DFT results

compound  space group  system  theory  remark  surface energy σ [J/m^2]
Rb2CdZn2O4  C2/m  (110) surface, 13.1 Å film  HSE06  doubtful: the reference from which the result counts may be unsound  0.4
CaRhCoP2  I-4m2  (100) surface, 7.8 Å film  HSE06  doubtful: it includes the strain energy of another functional's geometry  1.4
rhombohedral PtIr3  R-3m  (11-20) face, 4.1 Å film  r2SCAN+rVV10  doubtful: it includes the strain energy of another functional's geometry  3.3
orthorhombic IrMgP  Pnma  (100) face, 6.4 Å film  PET-OMat-S (machine-learned potential)  -  1.1
monoclinic BiIn4  C2/m  (010) face, 4.7 Å film  r²SCAN  doubtful: it includes the strain energy of another functional's geometry  0.3
monoclinic Al3Cu8  C2/m  (100) face, 4.0 Å film  r2SCAN+D3(BJ)  doubtful: it includes the strain energy of another functional's geometry  2.3
orthorhombic Ac2CsF7  Cmmm  (100) face, 11.6 Å film  PBEsol  -  0.3
tetragonal Bi2CuY  P4/nmm  (101) face, 8.1 Å film  LDA  doubtful: it includes the strain energy of another functional's geometry  0.8